Calculated properties

Q: What does r2SCAN+rVV10 give for thallium on the tin site (Tl_Sn) in α-SnO (1/16 substitution)?
A: The cell length a is 3.784 Å, the lattice parameter c is 4.770 Å, the average distance from the dopant site to its 4 nearest neighbors is 2.551 Å and the relative variation of the volume per atom is -0.328 %.

Task: estimate the r²SCAN result for the (100) face of tetragonal Al1 Pd2 Sc1 Sr1 (space group I4̄m2) (4.3 Å thick).
Answer: DOS near E_F (about ±0.2 eV) 0.843 states/eV per atom

Task: estimate the mBEEF result for orthorhombic Bi10 O12 Se9 Sn2 (space group Amm2) (middle pair) (remark: doubtful: it includes the strain energy of another functional's geometry).
Answer: E_int of the pair (< 0 for attraction) -0.093 eV

Task: estimate the r2SCAN+D3(BJ) result for monoclinic S1 Sc2 Te2 (space group Cm).
Answer: formation energy -1.49 eV atom⁻¹